First-principles data

## Ni₂AlSi₃ [R3m]
r2SCAN meta-GGA results
ρ_ph(300 K) along the best-conducting direction (r2SCAN, SOC-corrected where applicable): 5.34 μΩ-cm

## SbSiTe₃ [R3̄]
r2SCAN+rVV10 results
formation energy per atom: -0.14 eV per atom